DFT results

Compound; Symmetry; Case; Method; Average nearest-neighbour interatomic distance [angstrom]; Geometric slab thickness excluding atomic radii [angstrom]; Minimum nearest-neighbour distance [angstrom]
IrRhZnGa(110) surface; F-43m, no. 216; 8.5 Å thin film; r2SCAN meta-GGA; 2.555; 6.663; 2.520
CaPt4Ge2; P42/mnm; (001) surface, 5.9 Å film; r2SCAN meta-GGA; 2.536; 4.132; 2.441